r²SCAN run on Y2Pt4Zn3 [Cmce] finished: R(450 nm) = 50 %, R(550 nm) = 52 %, R(633 nm) = 53 %, R(650 nm) = 54 %